We ran DFT (r2SCAN) on an O atom (bonded to 1 In, 1 Ga and 1 Zn; 3.02 Å from the defect) at an O vacancy with one H 2.8 Å away (charge -1; as H on metal; the missing O was bonded to 2 Ga and 2 Zn; the metals nearest to the vacant site are Ga at 1.5 Å, Ga at 1.6 Å, Zn at 2.5 Å, Zn at 2.8 Å and Ga at 3.6 Å) in amorphous InGaZnO4 of low density (5.24 g/cm³) (remark: such values missed their lab check; a learned potential made the glass; metals trap two of the electrons, and in HSE06 such forms are almost never as stable as charge +1; the sign means little, as η is near 1) and found that its oxygen-17 quadrupolar coupling C_Q is -4.22 MHz and its asymmetry parameter η of the electric field gradient tensor is 0.95.